Simulation summary

one adsorbed Ru atom on an W(110) substrate | transition-state theory on r2SCAN+rVV10 (remark: this method missed its lab check on barriers) | hopping rate per path in the easiest direction at 25 °C 0.0028 s⁻¹ | hopping rate per path in the easiest direction at 100 °C 2.6 s⁻¹ | hopping rate per path in the easiest direction at 250 °C 6500 s⁻¹ | hopping rate per path in the easiest direction at 400 °C 490000 s⁻¹
a single Mg adatom on Cu(100) | transition-state theory on PBEsol with r2SCAN+rVV10's prefactor (remark: the same calculation in r2SCAN+rVV10 missed its lab check on barriers) | hopping rate per path in the easiest direction at 25 °C 7.2e+07 s⁻¹ | hopping rate per path in the easiest direction at 100 °C 6.5e+08 s⁻¹ | hopping rate per path in the easiest direction at 250 °C 7.9e+09 s⁻¹ | hopping rate per path in the easiest direction at 400 °C 3.2e+10 s⁻¹
single Rh adatom on a pseudomorphic Rh monolayer on Ru(0001) | transition-state theory on r2SCAN+rVV10 (remark: not checked against measurements; the added element's arrangement is assumed; only a scale, as the barrier is under 3 kT) | hopping rate per path in the easiest direction at 400 °C 1.7e+11 s⁻¹